Calculated properties

[PBEsol, harmonic] YPt2In [Fm-3m]: lowest optical phonon at Γ (negative if imaginary) by PBEsol = 56 cm⁻¹, highest phonon at Γ without the LO shift by PBEsol = 181 cm⁻¹, lowest phonon among the waves that double the cell (negative if imaginary) by PBEsol = 8 cm⁻¹, frequency of the most imaginary phonon by PBEsol (negative, or 0 if there is none) = -31 cm⁻¹, top of the phonon spectrum by PBEsol = 197 cm⁻¹
[PBEsol, harmonic] KAgBi2S4 [C2/m], element: Ag: lowest optical phonon at Γ (negative if imaginary) by PBEsol = 25 cm⁻¹, highest phonon at Γ without the LO shift by PBEsol = 260 cm⁻¹, lowest phonon among the waves that double the cell (negative if imaginary) by PBEsol = 16 cm⁻¹, most imaginary phonon (negative, or 0 if there is none) by PBEsol = 0 cm⁻¹, top of the phonon spectrum by PBEsol = 279 cm⁻¹, mean phonon frequency by PBEsol = 133 cm⁻¹